Calculated properties

## monoclinic In₃GaSe₄ (space group P2₁/m, No. 11)
PBE+D3(BJ) results
electron effective mass: 0.08 m_e

## trigonal Au₃AgIn (space group P3m1, No. 156)
MACE-MPA-0 (machine-learned potential) results
formation energy: -0.1 eV/atom

## trigonal Ga₆P₅As (space group P3m1, No. 156)
DFT (PBEsol) results
computed widest gap near the Fermi level: 1.230 eV
computed gap between filled and empty levels: 1.230 eV

## TiAlN2 (space group P3m1), (11-20) surface, 7.9 Å film
DFT (PBEsol) results
surface energy: 1.8 J/m2

## monoclinic Sc₂Sb₂Se₃Te₃ (space group Pm, No. 6)
revTPSS results
hole mass (harmonic mean over directions): 0.675 m_e

## orthorhombic Ta₂O₅ (space group Cmmm, No. 65), nitrogen incorporated on the oxygen sublattice (site 2 of 3), 20% N
DFT (PBE) results
remark: doubtful: the moment doesn't fit the electron count, so bands are partly filled on this k-mesh
net spin moment of the cell: 0.889 μB
largest spin moment on one atom: 0.447 μB

## CaHgGeSe3 (space group P-6), Al substituting for Ge, 1 in 6
DFT (PBE) results
substitution energy: -1.2 eV

## triclinic Al₅InAs₂P₄ (space group P1, No. 1)
MACE-MPA-0+D3(BJ) (machine-learned potential) results
bulk modulus: 94 GPa

## spinel Y2CdSe4 (space group Fd-3m)
r2SCAN meta-GGA results
formation energy: -1.8 eV/atom

## monoclinic Ga₃AlO₆ (space group Cm, No. 8), neutral interstitial lithium, 30-atom cell, from the pure elements
DFT (PBE) results
remark: doubtful: it includes the strain energy of another functional's geometry
formation energy: 1.4 eV

## orthorhombic Pb₃ZrTi₂O₉ (space group Pmm2, No. 25), neutral vacancy on the oxygen sublattice (site 5 of 6), 30-atom cell, from the pure elements
SevenNet-0 (machine-learned potential) results
formation energy: 5.4 eV

## bcc Fe (space group Im3̄m, No. 229), rhenium at a substitutional site, 1 in 32
MACE-MPA-0 (machine-learned potential) results
substitution energy: 0.1 eV

## rhombohedral MgGeBr₆ (space group R3, No. 146)
PBE+D3(BJ) results
electron effective mass: 0.59 m_e

## 2H-CuInO₂, neutral copper self-interstitial, 32-atom cell
DFT (PBE) results
largest shift of a host atom: 0.315 Å

## trigonal CaZn₂Sb₂ (space group P3̄m1, No. 164), (112̄0)-oriented surface, 9.0 Å film
DFT (PBEsol) results
remark: doubtful: it includes the strain energy of another functional's geometry
surface energy: 0.6 J/m2

## rhombohedral Sb₂SeTe₂ (space group R3m, No. 160), freestanding sheet, 2 layers
r2SCAN+D3(BJ) results
remark: doubtful
ionization potential: 5.4 eV